First-principles data

* Ti5Cr in Cmmm, under +1.5% shear between [001] and [010]: rMS-RPBEl density of states within about 0.2 eV of the Fermi level 1.164 states/eV per atom
* GdPd2Si2 in I4/mmm: HSE06 density of states within about 0.2 eV of the Fermi level 0.355 states/eV per atom, spin polarisation near the Fermi level -5.77 %, largest spin moment on one atom 7.098 μB
* Cu2GeSTe2 in Imm2: r²SCAN density of states within about 0.2 eV of the Fermi level 0.256 states/eV per atom
* AlTi2BiO6 in I4mm: PBEsol density of states within about 0.2 eV of the Fermi level 0.386 states/eV per atom, spin polarisation near the Fermi level -3.84 %, largest spin moment on one atom 0.647 μB